When an interstitial N atom in VSi₂ in P6₂22 (in 1 bar NH₃ + 1 bar H₂, provided no compound precipitates) is calculated with r2SCAN+rVV10 on rescaled r2SCAN geometries (remark: not checked against measurements), the log10 of the nitrogen solubility (atoms per host atom) at 100 °C is -30.7, the log10 of the nitrogen solubility (atoms per host atom) at 400 °C is -16.6 and the log10 of the nitrogen solubility (atoms per host atom) at 800 °C is -9.9.
We ran r2SCAN+rVV10 on rescaled r2SCAN geometries on an interstitial N atom in Ta₂C in P3̄m1 (at 1 bar N₂, assuming no compound formation) (remark: not checked against measurements; beyond the dilute limit, so only a formal value) and found that its log10 of the nitrogen solubility (atoms per host atom) at 100 °C is 12.9, its log10 of the nitrogen solubility (atoms per host atom) at 400 °C is 4.9 and its log10 of the nitrogen solubility (atoms per host atom) at 800 °C is 1.2.